- LaRu2Si (Pnma, #62): r2SCAN+rVV10 density 8.75 g/cm³, energy above competing phases 225 meV/atom, cohesive energy 6.01 eV/atom, states at Fermi level 1.00 per eV per atom
- ThHf2O6 (C2/m, #12): r²SCAN density 8.69 g/cm³, energy above competing phases 62 meV/atom, cohesive energy 7.84 eV/atom
- Ba4IrO7 (C2, #5): r²SCAN density 6.89 g/cm³, energy above competing phases -34 meV/atom, cohesive energy 5.28 eV/atom
- Li3Mn3O8 (Pmna): r²SCAN density 3.95 g/cm³, energy above competing phases 56 meV/atom, cohesive energy 4.71 eV/atom, states at Fermi level 0.29 per eV per atom
- In3AlO6 (R-3, #148): r²SCAN density 6.56 g/cm³, energy above competing phases 25 meV/atom, cohesive energy 4.97 eV/atom
- MnN (P6_3/mmc, #194): r²SCAN density 6.19 g/cm³, energy above competing phases 54 meV/atom, cohesive energy 4.54 eV/atom, states at Fermi level 0.26 per eV per atom
- Zr8O8TeSe3S4 (P4mm, #99): r2SCAN+rVV10 density 5.92 g/cm³, energy above competing phases 14 meV/atom, cohesive energy 6.62 eV/atom
- Rb8FeSb7S16 (C2, #5): r2SCAN+rVV10 density 3.45 g/cm³, energy above competing phases 47 meV/atom, cohesive energy 3.36 eV/atom
- Sc5Hf6N12 (C2/m, #12): r²SCAN density 8.92 g/cm³, energy above competing phases 45 meV/atom, cohesive energy 7.06 eV/atom, states at Fermi level 0.15 per eV per atom
- Zn4Ta2O9 (P-3c1, #165): r²SCAN density 7.77 g/cm³, energy above competing phases 31 meV/atom, cohesive energy 5.46 eV/atom
- CsTiS2 (Immm, #71): r²SCAN density 3.10 g/cm³, cohesive energy 4.43 eV/atom
- Ba4Mn4CrO4(SO4)7 (P3, #143): r2SCAN+U density 3.67 g/cm³, energy above competing phases 33 meV/atom
- Li10Mg3Zn7N10 (C222, #21): r²SCAN density 4.21 g/cm³, energy above competing phases 1 meV/atom, cohesive energy 3.14 eV/atom
- Sr2Ta2O7 (Fd-3m): r²SCAN density 7.16 g/cm³, energy above competing phases 56 meV/atom, cohesive energy 6.85 eV/atom
- Ti3C (P-6m2): r²SCAN density 4.52 g/cm³, energy above competing phases 50 meV/atom, cohesive energy 5.93 eV/atom, states at Fermi level 0.64 per eV per atom
- K2MgS2 (Ibam, #72): r²SCAN density 2.00 g/cm³, energy above competing phases -35 meV/atom, cohesive energy 3.38 eV/atom
- Lu15ScTi7GeO40 (P1, #1): r2SCANh density 6.98 g/cm³, energy above competing phases 82 meV/atom
- inverse spinel NiGa2O4 (P4_122, #91): r2SCAN+U density 6.16 g/cm³, energy above competing phases -45 meV/atom
- Ni5Ta3O12 (P1): r²SCAN density 7.97 g/cm³, energy above competing phases 153 meV/atom, cohesive energy 6.08 eV/atom, states at Fermi level 0.17 per eV per atom
- In2Se2S (I4_1md, #109): r2SCAN+rVV10 density 4.23 g/cm³, energy above competing phases 86 meV/atom, cohesive energy 3.38 eV/atom
- FeB2 (P2_1/m, #11): r²SCAN density 6.06 g/cm³, energy above competing phases 50 meV/atom, cohesive energy 5.81 eV/atom, states at Fermi level 0.04 per eV per atom
- GaVO3 (P6_3/mmc, #194): r2SCAN+U density 5.40 g/cm³, energy above competing phases 63 meV/atom
- InTa6C3Se6 (P-31m): r²SCAN density 8.93 g/cm³, energy above competing phases 33 meV/atom, cohesive energy 6.33 eV/atom, states at Fermi level 0.33 per eV per atom
- In2Ga3Sb3As2 (Imm2): r2SCAN+rVV10 density 5.60 g/cm³, energy above competing phases 27 meV/atom, cohesive energy 3.16 eV/atom